Computed values

We ran r2SCAN+rVV10 shifted to the HSE06 gap on hexagonal AlS [P6_3/mmc] and found that its calculated onset above band gap is 1.04 eV, its onset of direct absorption at 10 per μm is 3.42 eV, its direct absorption at 589 nm is 0.00 per μm and its efficiency of an ideal solar cell 0.5 μm thick by direct absorption is 1.8 %.
When monoclinic V3O4F2 [P2_1] is calculated with r2SCAN+U shifted to the HSE06 gap, the calculated onset above band gap is 0.00 eV, the onset of direct absorption at 10 per μm is 1.46 eV, the direct absorption at 589 nm is 22 per μm and the efficiency of an ideal solar cell 0.5 μm thick by direct absorption is 32.9 %.